Formula, Symmetry, Case, Functional, θ_D from elastic constants [K], expt.
Al₂In₄P₅Sb, #8, -, PET-MAD-S 1.6 (machine-learned potential), 304.6, -
SiGe, R-3m, -, PBE, 448.4, -
Cu₂ErY, #225, using the YCu₂In cell parameters, r²SCAN, 294.7, -
fcc elemental ruthenium, -, -, GFN1-xTB (tight binding), 482.8, Ru (P63/mmc): Debye temperature = 600 K (0 K)
MgS₂Sr, #166, -, PBEsol, 389.3, -
CoRu₂Ta, #123, -, PBEsol, 444.8, -
Cd₄Mg₂S₅Te, #156, -, PBE, 227.7, -
CoSn, Pm-3m, -, LDA, 250.5, -